Calculated properties

Within r2SCAN+rVV10, the (100) surface of Tl2MnSiSe4 (I-42m) (11.9 Å film) (remark: not the ground state) is found to have a magnetic moment of 0.6 μB/atom. Within HSE06, the (11-20) surface of MgPb3SnS5 (R3m) (4.0 Å film) is found to have an ionization energy of 5.3 eV.